## Cs$_2$V$_5$O$_{13}$ [I4mm]
r²SCAN+U+rVV10 results
ΔE$_f$: -2.39 eV per atom

## SrPd$_2$In [Pnma]
r²SCAN+rVV10 results
ΔE$_f$: -0.65 eV per atom

## Sc6CoCu5 [Immm]
r2SCAN results
ΔE$_f$: -0.27 eV per atom

## Ag$_3$TeS [P$\bar{1}$]
r2SCAN results
ΔE$_f$: -0.05 eV per atom

## Sr$_3$CoGaO$_6$ [R$\bar{3}$c], without spin polarization
r2SCAN results
ΔE$_f$: -2.49 eV per atom

## NaCu$_5$Br$_{12}$ [P$\bar{1}$]
r²SCAN+rVV10 results
ΔE$_f$: -0.52 eV per atom

## stannite-type Cu$_2$HgGeTe$_4$
HSEsol results
ΔE$_f$: -0.21 eV per atom

## K3Au4 [Immm]
r2SCAN results
ΔE$_f$: -0.31 eV per atom

## spinel Y$_2$ZnSe$_4$
r2SCAN results
ΔE$_f$: -1.76 eV per atom

## La$_2$MoN$_3$ [C2/m]
r2SCAN results
ΔE$_f$: -1.27 eV per atom

## Ag2HfTe3 [C2/m]
r²SCAN+rVV10 results
ΔE$_f$: -0.51 eV per atom

## Cu$_2$SnSeS$_2$ [Imm2]
PBEsol results
ΔE$_f$: -0.33 eV per atom